Computed values

Compound	System	Method	Remark	²⁹Si a_iso [MHz]	Anisotropic ²⁹Si hyperfine constant b (A∥ = a + 2b) [MHz]
4H-silicon carbide	Oᵢ–P(Si) pair, 4H polytype, charge 0, spin 1/2, on the hexagonal site of Si, about Cs symmetry, nucleus: Si with 4 C at 1.84 to 1.88 Å, 2.75 Å from the atom with the most spin	HSE06	this charge is never the stable one; the isotropic part lacks core polarization	-18.4	-0.56